Simulation summary

Crystal  Symmetry  System  Theory  Remark  Result
U2 W1  I4/mmm, tetragonal  -  DFT (PBEsol)  -  computed band gap 0.0 eV
C4 Co1 Hg1 N4 Se4  I$\bar{4}$, tetragonal  B on the C site, 25% B  TASK  -  total magnetization of the cell 4.002 Bohr magnetons; maximum spin magnetic moment on a single atom 2.886 Bohr magnetons
(10$\bar{1}$0)-oriented Mg1 Pt2 Si2 Sr1 surface  P$\bar{3}$m1, trigonal  11.0 Å film  r2SCAN+D3(BJ)-ATM+SOC  -  WF 4.5 eV
(010)-oriented Au2 Ga1 Te3 surface  Cc, monoclinic  19.7 Å film  TASK  -  WF 5.0 eV
NbMoHfTiO8  P2  -  LAK  doubtful: it includes the strain energy of another functional's geometry  excess enthalpy over a mechanical mixture of C222 NbMoTi$_2$O$_8$ and C222 NbMoHf$_2$O$_8$ 0.997 meV/atom
Ga1 S1  C2/m, monoclinic  sheet, 3 layers  r2SCAN+D3(BJ)  -  cleaving energy 0.3 J m⁻²
RhPtGe2  Pmn21  (100) surface, 9.1 Å film  HSE06 hybrid DFT  -  computed band gap 0.0 eV
Cr2 Ga2 S5 Se1  Cm, monoclinic  -  r2SCAN+rVV10  -  V/N 20 A^3/atom
Mg3MnO4  I4/mmm  -  r2SCAN+rVV10  not the ground state  computed band gap 0.7 eV
MnAl5  P21/m  Pb substituting for Al (site 4 of 4), 1 in 30  AM05  doubtful: it includes the strain energy of another functional's geometry  ΔE$_{sub}$ 1.2 eV
H5 Rh1 Sr2  I4mm, tetragonal  -  r2SCANh  -  computed band gap 1.2 eV
SiP  R3m  -  HSE12  -  electron effective mass 0.31 m_e
Cu1 Hf1 Pt2  I4/mmm, tetragonal  -  MS-B86bl  doubtful: it includes the strain energy of another functional's geometry  ΔE$_f$ -0.9 eV/atom
Fe2O3  R-3c  (0001) surface, 6.6 Å film  WC  -  DOS near E$_F$ (about ±0.2 eV) 0.809 states/eV per atom; spin polarization ratio near the Fermi energy -92.16 %; maximum spin magnetic moment on a single atom 3.340 Bohr magnetons
AlIn5Sb6  P31m  -  DFT (PBEsol)  -  ΔE$_f$ -0.1 eV/atom
(11$\bar{2}$0)-oriented Cr1 Hf1 N3 Ti1 surface  P3m1, trigonal  9.2 Å film  HSE06 hybrid DFT  not the ground state; doubtful: it includes the strain energy of another functional's geometry  surface energy σ 2.6 J m⁻²
scheelite-type YVO$_4$  -  Hf on the vanadium site, 1 in 4  LDA+U  -  total magnetization of the cell 0.997 Bohr magnetons; maximum spin magnetic moment on a single atom 0.100 Bohr magnetons
Mg2Sn2PAs3  C2  Te substituting for P, 1 in 4  r2SCAN meta-GGA  doubtful  ΔE$_{sub}$ 0.7 eV
B11 TiAu  -  Zr on the Au site, 25% Zr  r2SCAN meta-GGA  -  DOS near E$_F$ (about ±0.4 eV) 1.060 states/eV per atom
(10$\bar{1}$0)-oriented Ag3 Mg3 Pd2 surface  P$\bar{6}$2m, hexagonal  6.3 Å film  r2SCAN meta-GGA  -  mean nearest-neighbor separation 2.715 Å; film thickness (nucleus to nucleus) 4.767 Å; min. internuclear distance 2.639 Å
rutile GeO$_2$  P4$_2$/mnm, tetragonal  Be on the Ge site, 1 in 8  mBEEF  doubtful: it includes the strain energy of another functional's geometry  ΔE$_{sub}$ 3.2 eV
Al5 Ga3 N7 P1  P3m1, trigonal  neutral Al on the Ga site (site 1 of 3), 48-atom cell, from the pure elements  PET-MAD-S 1.6 (machine-learned potential)  -  formation enthalpy -1.9 eV
(110)-oriented Pd1 Pt2 surface  I4/mmm, tetragonal  7.8 Å film  DFT-LDA  -  WF 5.8 eV
Al1 As1 Ga2 Sb2  Pm, monoclinic  neutral Al vacancy defect (next to 1 As and 3 Sb), 24-atom cell, from the pure elements  HSE06 hybrid DFT  doubtful: it includes the strain energy of another functional's geometry  formation enthalpy 3.1 eV